Relaxed structures from a DFT study of interstitial Co at the 90° Shockley partial in Si (Fd-3m)

They can include metastable forms and reference structures, such as a clean host or a free molecule. Learned potentials proposed many of the starting structures, and made any amorphous part.

The defect in the dipole's cell (CoSi576, charge +1, net moment 2 μB), relaxed in r2SCAN:
577
Lattice="18.8433 -18.9121 -0.0004 21.0148 18.9121 -0.0003 0 0 15.3992" pbc="T T T"
Si 23.08 -12.993 0.045
Si 18.67 -12.201 0.042
Si 25.253 -12.161 0.035
Si 11.93 -9.845 0.035
Si 14.169 -9.046 0.001
Si 9.705 -5.786 0.049
Si 30.719 5.802 0.048
Si 26.255 9.059 0
Si 28.494 9.86 0.034
Si 15.168 12.168 0.035
Si 21.753 12.212 0.041
Si 17.341 13.003 0.046
Si 21.005 -16.152 0.106
Si 16.556 -15.346 0.096
Si 16.455 -12.987 0.051
Si 7.474 -6.653 0.054
Si 9.695 -3.37 0.07
Si 31.774 -2.884 0.127
Si 5.066 -2.748 0.112
Si 35.359 2.761 0.11
Si 8.646 2.896 0.128
Si 30.731 3.386 0.067
Si 4.338 3.566 0.104
Si 32.95 6.668 0.053
Si 23.968 12.999 0.051
Si 17.243 15.355 0.102
Si 23.869 15.358 0.096
Si 19.419 16.163 0.106
Si 37.946 -0.392 0.198
Si 2.479 0.403 0.199
Si 4.737 -0.393 0.265
Si 35.69 0.406 0.262
Si 31.334 -0.606 0.534
Si 9.089 0.618 0.534
Si 29.062 -0.604 1.426
Si 11.359 0.628 1.422
Si 15.744 -0.394 1.687
Si 22.416 -0.383 1.749
Si 18.006 0.397 1.748
Si 24.679 0.406 1.689
Si 28.527 -9.808 1.848
Si 30.736 -6.786 1.845
Si 26.36 -5.932 1.832
Si 26.412 -3.569 1.755
Si 13.148 -3.472 1.823
Si 19.901 -3.54 1.825
Si 28.66 -2.897 1.77
Si 15.449 -2.739 1.816
Si 22.138 -2.731 1.814
Si 18.286 2.746 1.811
Si 24.976 2.753 1.818
Si 11.776 2.909 1.782
Si 27.276 3.488 1.82
Si 13.991 3.596 1.799
Si 20.522 3.552 1.822
Si 14.054 5.934 1.839
Si 15.293 -9.836 1.931
Si 21.943 -9.845 1.916
Si 17.525 -9.053 1.917
Si 24.14 -9.041 1.902
Si 17.557 -6.69 1.874
Si 24.151 -6.696 1.87
Si 13.085 -5.852 1.879
Si 19.789 -5.899 1.863
Si 20.631 5.911 1.863
Si 27.339 5.868 1.878
Si 16.259 6.703 1.862
Si 22.864 6.702 1.873
Si 9.686 6.788 1.856
Si 16.283 9.047 1.904
Si 22.898 9.065 1.917
Si 11.906 9.808 1.863
Si 25.13 9.849 1.93
Si 18.478 9.854 1.916
Si 17.694 -16.141 2.029
Si 19.891 -15.349 2.023
Si 13.092 -13.012 1.984
Si 19.784 -12.993 1.973
Si 15.319 -12.207 1.97
Si 21.982 -12.2 1.963
Si 10.814 -9.022 1.961
Si 10.827 -6.618 1.962
Si 32.917 -5.982 1.969
Si 6.318 -5.885 1.985
Si 32.865 -3.651 2.032
Si 6.243 -3.513 2.024
Si 34.993 -2.754 2.038
Si 8.465 -2.649 2.031
Si 31.962 2.666 2.028
Si 5.436 2.767 2.039
Si 34.183 3.528 2.022
Si 7.565 3.657 2.041
Si 7.505 5.988 1.965
Si 29.597 6.633 1.961
Si 29.61 9.038 1.96
Si 18.441 12.208 1.963
Si 25.106 12.219 1.97
Si 20.639 13.004 1.973
Si 20.534 15.359 2.022
Si 22.731 16.152 2.029
Si 1.409 -0.4 2.117
Si 39.016 0.411 2.117
Si 34.624 -0.407 2.211
Si 5.804 0.42 2.213
Si 8.084 -0.311 2.393
Si 32.345 0.329 2.387
Si 12.374 -0.304 3.417
Si 28.056 0.331 3.414
Si 25.771 -0.386 3.586
Si 14.668 0.407 3.587
Co 27.475 -4.424 3.748
Si 29.732 -3.727 3.716
Si 16.551 -3.537 3.747
Si 23.201 -3.542 3.74
Si 18.812 -2.748 3.744
Si 25.423 -2.733 3.717
Si 12.024 -2.645 3.74
Si 19.082 -0.397 3.679
Si 21.337 0.412 3.679
Si 14.998 2.75 3.715
Si 28.404 2.67 3.738
Si 21.609 2.763 3.743
Si 17.22 3.54 3.739
Si 23.87 3.551 3.746
Si 10.773 3.755 3.733
Si 18.635 -9.842 3.848
Si 25.21 -9.835 3.835
Si 20.85 -9.051 3.836
Si 27.422 -9.11 3.788
Si 27.418 -6.798 3.771
Si 14.197 -6.665 3.809
Si 20.872 -6.694 3.794
Si 29.647 -6.055 3.767
Si 16.452 -5.9 3.794
Si 23.085 -5.892 3.783
Si 17.325 5.897 3.782
Si 23.971 5.914 3.793
Si 10.781 6.06 3.771
Si 12.999 6.738 3.768
Si 19.539 6.7 3.793
Si 26.226 6.678 3.808
Si 13.005 9.058 3.788
Si 19.572 9.059 3.836
Si 15.201 9.833 3.834
Si 21.786 9.852 3.847
Si 16.556 -15.347 3.946
Si 16.455 -12.987 3.901
Si 23.078 -12.996 3.895
Si 18.67 -12.202 3.892
Si 25.252 -12.169 3.886
Si 11.93 -9.845 3.885
Si 14.169 -9.045 3.851
Si 7.474 -6.653 3.904
Si 9.705 -5.786 3.899
Si 9.695 -3.37 3.919
Si 30.734 3.388 3.918
Si 30.72 5.803 3.898
Si 32.951 6.669 3.903
Si 26.255 9.059 3.85
Si 28.494 9.86 3.884
Si 15.171 12.167 3.885
Si 21.753 12.212 3.891
Si 17.343 13.003 3.895
Si 23.968 12.999 3.901
Si 23.869 15.358 3.947
Si 21.005 -16.153 3.956
Si 31.839 -2.851 3.989
Si 5.066 -2.748 3.962
Si 37.945 -0.391 4.048
Si 2.479 0.402 4.049
Si 35.359 2.762 3.96
Si 8.646 2.895 3.978
Si 4.338 3.564 3.954
Si 17.244 15.355 3.953
Si 19.42 16.163 3.956
Si 4.737 -0.393 4.115
Si 35.689 0.406 4.114
Si 31.341 -0.587 4.382
Si 9.089 0.617 4.384
Si 29.066 -0.617 5.258
Si 11.359 0.627 5.272
Si 15.744 -0.394 5.537
Si 24.678 0.406 5.532
Si 28.645 -2.895 5.631
Si 22.415 -0.383 5.596
Si 18.006 0.397 5.598
Si 11.776 2.909 5.632
Si 13.991 3.596 5.649
Si 28.527 -9.807 5.724
Si 30.734 -6.786 5.715
Si 17.556 -6.69 5.725
Si 24.155 -6.693 5.706
Si 13.084 -5.852 5.729
Si 19.789 -5.899 5.716
Si 26.364 -5.929 5.698
Si 26.407 -3.558 5.703
Si 13.148 -3.472 5.673
Si 19.9 -3.54 5.671
Si 15.448 -2.739 5.666
Si 22.137 -2.732 5.658
Si 18.286 2.746 5.661
Si 24.975 2.753 5.663
Si 27.275 3.486 5.671
Si 20.522 3.552 5.672
Si 14.054 5.934 5.689
Si 20.631 5.911 5.713
Si 27.339 5.867 5.728
Si 16.259 6.703 5.712
Si 22.864 6.702 5.723
Si 9.685 6.788 5.709
Si 11.906 9.809 5.708
Si 13.092 -13.012 5.834
Si 19.784 -12.993 5.823
Si 15.319 -12.206 5.82
Si 21.983 -12.199 5.814
Si 15.293 -9.836 5.781
Si 21.943 -9.844 5.767
Si 17.525 -9.053 5.768
Si 10.814 -9.022 5.811
Si 24.141 -9.039 5.758
Si 10.826 -6.618 5.812
Si 32.916 -5.983 5.813
Si 6.317 -5.886 5.835
Si 7.505 5.988 5.818
Si 29.597 6.632 5.811
Si 16.283 9.047 5.755
Si 29.61 9.037 5.81
Si 22.898 9.065 5.767
Si 25.13 9.848 5.78
Si 18.478 9.854 5.766
Si 18.441 12.208 5.813
Si 25.106 12.219 5.82
Si 20.639 13.004 5.822
Si 17.694 -16.141 5.879
Si 19.891 -15.349 5.873
Si 32.874 -3.653 5.907
Si 6.244 -3.513 5.874
Si 34.999 -2.753 5.891
Si 8.465 -2.649 5.881
Si 31.963 2.667 5.881
Si 5.436 2.767 5.889
Si 34.184 3.529 5.873
Si 7.566 3.657 5.891
Si 20.533 15.359 5.873
Si 22.731 16.152 5.879
Si 1.409 -0.4 5.967
Si 39.016 0.411 5.967
Si 34.623 -0.407 6.064
Si 5.804 0.42 6.064
Si 8.084 -0.312 6.244
Si 32.345 0.331 6.247
Si 12.374 -0.304 7.267
Si 28.054 0.309 7.265
Si 25.755 -0.382 7.436
Si 14.668 0.406 7.437
Si 19.083 -0.398 7.529
Si 21.338 0.41 7.528
Si 27.417 -9.05 7.64
Si 20.882 -6.692 7.643
Si 27.436 -6.729 7.624
Si 29.651 -6.058 7.63
Si 16.451 -5.9 7.644
Si 23.097 -5.889 7.634
Si 29.651 -3.758 7.58
Si 16.551 -3.537 7.596
Si 23.184 -3.534 7.593
Si 18.813 -2.749 7.593
Si 25.394 -2.718 7.608
Si 12.024 -2.645 7.59
Si 14.998 2.75 7.565
Si 28.403 2.655 7.584
Si 21.61 2.761 7.592
Si 17.22 3.54 7.589
Si 23.871 3.549 7.595
Si 10.773 3.755 7.583
Si 17.324 5.896 7.632
Si 23.972 5.912 7.642
Si 10.78 6.059 7.623
Si 12.998 6.74 7.617
Si 19.539 6.7 7.643
Si 13.003 9.061 7.638
Si 23.08 -12.993 7.745
Si 18.67 -12.201 7.742
Si 25.253 -12.161 7.736
Si 11.929 -9.846 7.735
Si 18.636 -9.842 7.698
Si 25.222 -9.827 7.686
Si 14.168 -9.046 7.701
Si 20.851 -9.05 7.687
Si 14.197 -6.665 7.659
Si 9.705 -5.786 7.749
Si 30.719 5.801 7.748
Si 26.226 6.678 7.657
Si 19.571 9.059 7.685
Si 26.255 9.059 7.7
Si 15.2 9.834 7.684
Si 21.786 9.852 7.697
Si 28.494 9.859 7.734
Si 15.168 12.168 7.735
Si 21.753 12.212 7.741
Si 17.341 13.003 7.743
Si 21.005 -16.152 7.806
Si 16.556 -15.346 7.796
Si 16.455 -12.987 7.751
Si 7.474 -6.654 7.754
Si 9.694 -3.37 7.769
Si 31.772 -2.881 7.826
Si 5.065 -2.748 7.812
Si 35.359 2.761 7.811
Si 8.646 2.895 7.829
Si 30.731 3.384 7.768
Si 4.338 3.566 7.804
Si 32.95 6.667 7.753
Si 23.968 12.999 7.751
Si 17.246 15.355 7.807
Si 23.869 15.358 7.797
Si 19.422 16.163 7.807
Si 37.946 -0.392 7.898
Si 2.479 0.403 7.899
Si 4.736 -0.393 7.965
Si 35.689 0.406 7.965
Si 31.336 -0.602 8.234
Si 9.089 0.617 8.234
Si 29.066 -0.616 9.123
Si 11.359 0.628 9.122
Si 15.744 -0.394 9.386
Si 22.414 -0.384 9.447
Si 18.006 0.396 9.448
Si 24.675 0.41 9.388
Si 26.366 -5.926 9.539
Si 26.437 -3.589 9.51
Si 13.148 -3.472 9.522
Si 19.895 -3.541 9.524
Si 28.648 -2.897 9.476
Si 15.449 -2.74 9.515
Si 22.128 -2.732 9.516
Si 18.286 2.745 9.51
Si 24.975 2.755 9.514
Si 11.776 2.91 9.483
Si 27.277 3.481 9.518
Si 13.99 3.596 9.498
Si 20.522 3.551 9.521
Si 14.053 5.935 9.538
Si 15.293 -9.836 9.63
Si 21.944 -9.846 9.617
Si 28.52 -9.798 9.562
Si 17.525 -9.053 9.618
Si 24.139 -9.04 9.606
Si 30.744 -6.793 9.564
Si 17.558 -6.691 9.574
Si 24.162 -6.697 9.563
Si 13.084 -5.852 9.579
Si 19.792 -5.899 9.564
Si 20.631 5.91 9.562
Si 27.34 5.863 9.576
Si 16.259 6.703 9.561
Si 22.864 6.701 9.572
Si 9.684 6.797 9.557
Si 16.282 9.047 9.604
Si 22.898 9.064 9.616
Si 11.904 9.804 9.562
Si 25.13 9.848 9.63
Si 18.478 9.854 9.615
Si 17.694 -16.141 9.729
Si 19.891 -15.349 9.723
Si 13.091 -13.013 9.684
Si 19.784 -12.994 9.673
Si 15.318 -12.207 9.67
Si 21.982 -12.2 9.664
Si 10.814 -9.023 9.66
Si 10.826 -6.618 9.662
Si 32.919 -5.98 9.666
Si 6.317 -5.886 9.684
Si 32.854 -3.649 9.739
Si 6.243 -3.514 9.724
Si 34.984 -2.756 9.737
Si 8.464 -2.649 9.731
Si 31.96 2.662 9.73
Si 5.436 2.767 9.739
Si 34.181 3.527 9.722
Si 7.565 3.658 9.741
Si 7.506 5.99 9.667
Si 29.597 6.632 9.661
Si 29.61 9.036 9.66
Si 18.44 12.208 9.662
Si 25.105 12.219 9.67
Si 20.638 13.003 9.672
Si 20.534 15.359 9.724
Si 22.73 16.152 9.73
Si 1.408 -0.4 9.818
Si 39.015 0.411 9.817
Si 34.621 -0.409 9.913
Si 5.803 0.421 9.913
Si 8.084 -0.311 10.093
Si 32.342 0.326 10.093
Si 12.374 -0.304 11.117
Si 28.049 0.318 11.116
Si 25.756 -0.392 11.285
Si 14.668 0.407 11.287
Si 29.653 -3.749 11.428
Si 16.55 -3.538 11.447
Si 23.2 -3.531 11.439
Si 18.81 -2.749 11.445
Si 25.419 -2.733 11.416
Si 12.025 -2.645 11.44
Si 19.082 -0.398 11.379
Si 21.337 0.411 11.378
Si 28.401 2.659 11.437
Si 14.998 2.751 11.415
Si 21.609 2.762 11.442
Si 17.22 3.54 11.439
Si 23.87 3.551 11.445
Si 10.771 3.758 11.433
Si 18.636 -9.842 11.547
Si 25.224 -9.828 11.534
Si 27.419 -9.052 11.488
Si 20.851 -9.049 11.536
Si 14.197 -6.665 11.508
Si 20.883 -6.691 11.494
Si 27.426 -6.733 11.469
Si 29.643 -6.052 11.469
Si 16.452 -5.9 11.494
Si 23.097 -5.887 11.482
Si 17.324 5.896 11.481
Si 23.971 5.913 11.492
Si 10.778 6.064 11.47
Si 12.998 6.737 11.468
Si 19.539 6.7 11.492
Si 26.226 6.676 11.506
Si 13.003 9.056 11.488
Si 19.571 9.058 11.535
Si 26.256 9.057 11.55
Si 15.199 9.835 11.534
Si 21.786 9.851 11.547
Si 16.555 -15.347 11.646
Si 16.455 -12.987 11.601
Si 23.08 -12.994 11.595
Si 18.67 -12.201 11.591
Si 25.253 -12.161 11.585
Si 11.929 -9.846 11.584
Si 14.168 -9.046 11.551
Si 7.474 -6.654 11.604
Si 9.705 -5.786 11.598
Si 9.695 -3.37 11.619
Si 30.73 3.384 11.618
Si 30.719 5.8 11.597
Si 32.95 6.667 11.603
Si 28.494 9.859 11.584
Si 15.172 12.169 11.585
Si 21.752 12.211 11.591
Si 17.343 13.003 11.594
Si 23.967 12.999 11.6
Si 23.869 15.358 11.647
Si 21.005 -16.152 11.656
Si 31.776 -2.884 11.677
Si 5.066 -2.748 11.662
Si 37.944 -0.392 11.748
Si 2.479 0.403 11.748
Si 35.358 2.76 11.66
Si 8.646 2.896 11.678
Si 4.338 3.566 11.653
Si 17.239 15.355 11.652
Si 19.416 16.163 11.656
Si 4.737 -0.393 11.814
Si 35.687 0.405 11.814
Si 31.336 -0.605 12.082
Si 9.089 0.618 12.083
Si 29.067 -0.615 12.969
Si 11.359 0.628 12.971
Si 15.744 -0.394 13.237
Si 24.674 0.411 13.231
Si 26.437 -3.589 13.338
Si 28.648 -2.895 13.325
Si 22.414 -0.383 13.297
Si 18.006 0.397 13.298
Si 11.776 2.91 13.33
Si 13.99 3.596 13.349
Si 28.519 -9.798 13.411
Si 30.745 -6.793 13.398
Si 17.559 -6.691 13.424
Si 24.163 -6.697 13.411
Si 13.085 -5.852 13.429
Si 19.792 -5.899 13.414
Si 26.367 -5.926 13.389
Si 13.148 -3.472 13.373
Si 19.898 -3.54 13.373
Si 15.449 -2.739 13.366
Si 22.133 -2.732 13.358
Si 18.286 2.745 13.361
Si 24.975 2.756 13.364
Si 27.276 3.485 13.37
Si 20.522 3.551 13.372
Si 14.053 5.935 13.389
Si 20.631 5.91 13.413
Si 27.34 5.865 13.428
Si 16.259 6.704 13.411
Si 22.864 6.701 13.423
Si 9.683 6.797 13.408
Si 11.904 9.804 13.409
Si 13.091 -13.013 13.534
Si 19.784 -12.994 13.522
Si 15.318 -12.207 13.52
Si 21.982 -12.2 13.513
Si 15.293 -9.836 13.48
Si 21.944 -9.846 13.466
Si 17.525 -9.053 13.467
Si 10.814 -9.022 13.51
Si 24.14 -9.04 13.453
Si 10.827 -6.618 13.511
Si 32.919 -5.98 13.514
Si 6.317 -5.885 13.534
Si 7.506 5.99 13.516
Si 29.597 6.632 13.51
Si 16.282 9.047 13.453
Si 29.61 9.037 13.51
Si 22.898 9.064 13.467
Si 25.13 9.848 13.479
Si 18.477 9.854 13.465
Si 18.44 12.208 13.513
Si 25.105 12.219 13.519
Si 20.638 13.004 13.523
Si 17.694 -16.141 13.579
Si 19.891 -15.349 13.572
Si 32.857 -3.649 13.588
Si 6.244 -3.513 13.573
Si 34.986 -2.756 13.588
Si 8.465 -2.648 13.58
Si 31.96 2.663 13.579
Si 5.436 2.767 13.589
Si 34.181 3.527 13.572
Si 7.565 3.659 13.59
Si 20.532 15.359 13.572
Si 22.729 16.152 13.579
Si 1.409 -0.4 13.667
Si 39.016 0.411 13.666
Si 34.62 -0.409 13.763
Si 5.804 0.421 13.763
Si 8.084 -0.311 13.943
Si 32.339 0.325 13.941
Si 12.373 -0.303 14.966
Si 28.052 0.319 14.962
Si 25.756 -0.378 15.133
Si 14.668 0.407 15.137
Si 25.405 -2.718 15.229
Si 19.083 -0.398 15.23
Si 21.339 0.411 15.229
Si 27.417 -9.05 15.337
Si 20.882 -6.691 15.344
Si 27.436 -6.728 15.315
Si 29.651 -6.057 15.308
Si 16.452 -5.9 15.343
Si 23.098 -5.889 15.331
Si 29.654 -3.757 15.27
Si 16.552 -3.537 15.297
Si 23.192 -3.533 15.289
Si 18.815 -2.748 15.295
Si 12.024 -2.645 15.289
Si 14.998 2.75 15.265
Si 28.402 2.661 15.288
Si 21.61 2.762 15.293
Si 17.22 3.54 15.289
Si 23.872 3.549 15.297
Si 10.773 3.755 15.281
Si 17.325 5.897 15.331
Si 23.972 5.912 15.343
Si 10.78 6.059 15.317
Si 12.998 6.74 15.319
Si 19.539 6.7 15.342
Si 13.003 9.06 15.337
Si 18.636 -9.842 15.397
Si 25.222 -9.827 15.382
Si 20.851 -9.05 15.385
Si 14.197 -6.665 15.358
Si 26.226 6.678 15.356
Si 19.571 9.059 15.385
Si 15.2 9.835 15.384
Si 21.786 9.852 15.396
